Computed values

| compound | symmetry | system | method | result |
|---|---|---|---|---|
| Li$_2$InAsS$_4$ | I$\bar{4}$2m | - | DD-r2SCANH | calculated lowest direct band-gap energy E$_{dir}$ 1.827 eV |
| CoNiCuSn2 | P3m1 | - | HISS | volume per atom 15 Å^3/atom |
| NiIr$_2$ | P$\bar{3}$m1 | constrained to the RuIr$_2$ lattice | r2SCAN | magnetic moment per atom 0.3 μ_B/atom |
| TiRhCu$_2$ | I4/mmm | - | LDA | heat of formation -0.4 eV per atom |
| CSi7 | R3m | - | MS2 | density of electronic states g(E) within roughly 0.2 eV on either side of the Fermi level 0.023 states/eV per atom |
| wurtzite BeSe | P6$_3$mc | - | PET-OMat-S+D3(BJ) (machine-learned potential) | mean κ$_{lat}$ (T = 300 K) 101.1 W m-1 K-1; basal-plane (⊥ c) lattice thermal conductivity at T = 300 K 103.5 W m-1 K-1; lattice thermal conductivity parallel to c (300 K) 96.39 W m-1 K-1; direction-averaged lattice contribution to the thermal conductivity at 300 K with every element isotopically pure 240.9 W m-1 K-1 |
| Mg$_2$Zn$_4$SSe$_2$Te$_3$ | Pm | - | r2SCAN | heat of formation -0.9 eV per atom |
| YW$_5$ | P2/m | - | WC | density of electronic states g(E) within roughly 0.4 eV on either side of the Fermi level 0.647 states/eV per atom |